DFT results

gas-phase reaction NH3 + SiH(OSiH3)3 → H2 + Si(NH2)(OSiH3)3, second reactant: a molecular model of a hydride; surface modeled: silica | PBE0-D3(BJ)//ωB97X-D3(BJ) (remark: not checked against measurements) | reaction enthalpy at 298 K: -59.8 kJ/mol
ZB AlN containing 16.7% magnesium and 16.7% hafnium (cation basis), stress-free, Al₃₂Mg₈Hf₈N₄₈ SQS supercell, one configuration | r2SCAN+rVV10 | mean Bader charge of Al: 2.48 e | mean Bader charge of Hf: 2.29 e | mean Bader charge of Mg: 1.69 e | mean Bader charge of N: -2.32 e
fluorite CaF₂, vacancy-mediated Cu diffusion on the Ca sublattice, path: the lowest for long-range travel, charge -2 | DFT-PBEsol (remark: a rival form or path lies close; not checked against measurements) | migration volume (positive if pressure raises the barrier): 10.9 Å³
bond scission in adsorbed N₂H₄ to give 2 NH₂* on Mo(321) | r2SCAN+rVV10//rev-vdW-DF2 (remark: the same calculation in rev-vdW-DF2 missed its lab check) | activation barrier from the adsorbed reactant: 0.21 eV | energy of the transition state relative to the gas-phase reactant: -1.85 eV
cubic diamond (C), O–O defect pair (O_C–O_C), charge -2, atom: C with 1 O at 1.36 Å and 3 C at 1.51 to 1.58 Å, 1.4 Å from the defect | PBEsol ΔSCF on r2SCAN geometries (remark: such values missed their lab check) | core-level C 1s binding-energy shift (relative to the perfect crystal): -0.25 eV
Si(001)-(2×1):H, reaction SiCl2(g) + H* → SiHCl2* (insertion in a surface bond) at a surface Ge atom next to Ge, cell cross-section 2.36 nm² parallel to the surface | r2SCAN+rVV10 (remark: not checked against measurements) | activation barrier (from the adsorbed state): 0.58 eV | transition-state energy (relative to the separated reactants): -0.05 eV | reverse barrier: 2.12 eV | overall barrier (largest rise from any state to a later one): 0.58 eV
beta-Si₃N₄ [P6₃/m], Al–Si defect pair (Al_Si–Si_N), charge +2, on the N site with 3 Si at 1.73 Å, atom: N with 2 Si at 1.72 to 1.73 Å and 1 Al at 1.81 Å, 1.8 Å from the defect | DFT-r2SCAN | Bader charge of N (ground state): -2.28 e | change in the Bader charge of N (from the perfect crystal): 0.03 e
nitrogen substituting for oxygen in amorphous indium gallium zinc oxide (In:Ga:Zn = 1:3:2), O site with Ga–O = 1.85 Å and In–O = 2.09, 2.09 Å before defect formation | DFT-HSE06 (remark: a learned potential made the glass; not checked against measurements, and a related check on crystals missed; the RPA puts such levels lower in energy; one site in one model) | transition level below conduction band (+1/-1): 0.68 eV
joint attack of aqueous HF and H₃O⁺ on cluster-modeled low-k organosilicate (Si(OSiH₃)(CH₃)₂-OSiH₃) with Si-O bond rupture, direct mechanism with no adduct intermediate, 3 additional explicit waters, preformed etchant complex at 1 mol/L | PBE0-D3(BJ)/SMD//B3LYP-D4 (remark: this method missed its lab check) | Gibbs energy of the reactant complex relative to the separated reactants (25 °C): 28.2 kJ/mol | Gibbs energy of the transition state relative to the separated reactants (Si-F forms, Si-O breaks and 3 H transfers, 25 °C): 84.6 kJ/mol | Gibbs energy of the product complex relative to the separated reactants (25 °C): 11.7 kJ/mol
InGaZnO₄ in the amorphous state, metal with a share of the trapped electrons at an O vacancy (charge 0) | HSE06 ΔSCF on r2SCAN geometries (remark: not checked against measurements; a learned potential made the glass; some sites may ionize in a larger cell; some sites include a lasting rearrangement of the glass) | core-level Ga 2p binding-energy shift (relative to its element's mean in the defect-free film, mean over 38 sites where that is Ga): -0.44 eV | core-level Ga 2p binding-energy shift (relative to its element's mean in the defect-free film, lowest of 38 sites where that is Ga): -1.29 eV | core-level Ga 2p binding-energy shift (relative to its element's mean in the defect-free film, highest of 38 sites where that is Ga): 0.37 eV | scatter (1σ) of the core-level Ga 2p binding-energy shift (over 38 sites where that is Ga): 0.36 eV | core-level Ga 2p binding-energy shift (relative to its element's mean in the defect-free film, mean over the 30 sites where it's bonded to 3 O): -0.49 eV | core-level Ga 2p binding-energy shift (relative to its element's mean in the defect-free film, mean over the 7 sites where it's bonded to 4 O): -0.25 eV
atomic Cl adsorbed on hydroxylated α-Al2O3(0001), with 15.3 bridging OH per nm², adsorbate density 0.73 nm^-2 | r2SCAN+rVV10 | deformation energy of the surface: 0.18 eV | interaction energy of the deformed adsorbate and surface: -1.28 eV | nonlocal dispersion term of the adsorption energy: -0.13 eV | zero-point energy change on adsorption: 0.02 eV | highest harmonic wavenumber of the adsorbate: 179 cm-1
unsupported 6-cation-layer ZrO₂ (110) slab cleaved from the tetragonal P42/nmc phase, orientation given for a 3.6 × 3.6 × 5.2 Å bulk cell, each surface carrying 2 adsorbed HCl per 26 Å² | r2SCAN+rVV10 (remark: not checked against measurements; it may have no barrier to the lower form; only metastable) | polar displacement of the cations relative to the anions in the film's middle (in-plane magnitude): 0.028 Å | polar displacement of the cations relative to the anions in the film's middle (out-of-plane magnitude): 0.000 Å
elementary step CHC* → CH* + C* on the silicon-terminated (011) surface of PtSi (indexed with b < a < c) | RPBE//rev-vdW-DF2 (remark: the surface itself rearranges; only an estimate, as no saddle converged) | activation barrier from the adsorbed reactant: 2.90 eV
one H sitting in an O vacancy of amorphous In-Ga oxide having In:Ga = 1:2, mean over the 4 sites having 1 In and 2 Ga as neighbours | DFT-HSE06 (remark: a learned potential made the glass; not checked against measurements) | lowest single-hop barrier (charge +1, H moves among the metals): 1.00 eV
gas-phase dissociation InMe(OiPr)⁺ → InMe + OiPr⁺ (rearranged) | ωB97M-V//ωB97X-D3(BJ) (remark: not checked against measurements) | dissociation energy at 0 K: 1.11 eV
TlCu₆S₄ [I4/mmm], crystal structure from r2SCAN | LAK + Boltzmann transport with a constant mean free path (remark: the same calculation in r2SCAN missed its lab check; so anisotropic that a polycrystal's value can lie far from the mean) | ordinary weak-field Hall coefficient at 295 K (negative if electron-like) (field along a): 7.21 ×10⁻¹⁰ m³/C | ordinary weak-field Hall coefficient at 295 K (negative if electron-like) (field along c): 9.91 ×10⁻¹⁰ m³/C | ordinary weak-field Hall coefficient at 295 K (negative if electron-like) (averaged over directions): 8.11 ×10⁻¹⁰ m³/C
bixbyite In2O3 [Ia-3], interstitial N, charge +1, spin 1, about C1 symmetry, nucleus: O with 4 In at 2.17 to 2.23 Å, 2.72 Å from the atom with the most spin | DFT-HSE06 | principal ¹⁷O hyperfine value (smallest in size): -1.00 MHz | principal ¹⁷O hyperfine value (middle in size): -2.22 MHz | principal ¹⁷O hyperfine value (largest in size): -8.83 MHz | core-polarization part of the isotropic ¹⁷O hyperfine coupling: 2.26 MHz
the gas-phase ion-pair formation e⁻ + RhCl2(OH) → RhCl(OH)⁺ + Cl⁻ + e⁻ | PBE0-D3(BJ)//ωB97X-D3(BJ) (remark: not checked against measurements; a ground state's spin is unsure) | thermochemical threshold energy at 0 K: 8.47 eV
gas-phase reaction Al(CH3)2Br → Al(CH3)2 + Br | r2SCAN+rVV10//PBE0-D3(BJ) (remark: not checked against measurements) | reaction enthalpy at 298 K: 439.1 kJ/mol
Mo(HCl)(NH₂)Cl* on the Mo/N-terminated β-Mo₂N(001) surface | RPBE//rev-vdW-DF2 (remark: the same calculation in rev-vdW-DF2 missed its lab check; some starts fell apart, so it may be short-lived) | formation energy (against Mo(s), HCl(g), NH3(g) and H2(g)): -1.21 eV
Pca2₁ Hf₀.₅Zr₀.₅O₂ with 6.25% Ta on cation sites and 3.12% N on anion sites, stress-free, Hf₁₅Zr₁₅Ta₂O₆₂N₂ SQS supercell, one configuration | r2SCAN+rVV10 (remark: not checked against measurements) | lattice constant a: 5.246 Å | lattice constant b: 5.031 Å | lattice constant c: 5.060 Å
clean In₀.₅Ga₀.₅As(110) surface, etch step HF(g) → F (on 1 In) + H (on 1 As) (HF splitting its H-F bond, starting over In and As), computational cell spanning 1.46 nm² in the surface plane | r2SCAN+rVV10 (remark: not checked against measurements; the alloy is an ordered stand-in) | activation barrier (from the adsorbed state): 0.36 eV | transition-state energy (relative to the separated reactants): -0.28 eV | reverse barrier: 0.26 eV
free pair of neutral germanium and gold atoms, lowest state found, V(r)/(Z_1Z_2e²/4πε_0r) | scalar-relativistic r2SCAN (remark: not checked against measurements) | screening function (1.4 Å apart): 0.00112 | screening function (1.5 Å apart): 0.000700 | screening function (1.6 Å apart): 0.000403 | screening function (1.8 Å apart): 5.07e-05 | screening function (2 Å apart): -0.000115 | screening function (2.2 Å apart): -0.000184
[Ru(H₂O)₆]³⁺(aq) + CH₄N₂O(aq) ⇌ [Ru(CH₄N₂O)(H₂O)₅]³⁺(aq) + H₂O, ligand, in any protonation state: urea | ωB97M-V/C-PCM//B3LYP-D4 with no outer waters (remark: the same calculation in ωB97M-V/SMD missed its lab check) | log10 of the binding constant at 25 °C: 7.9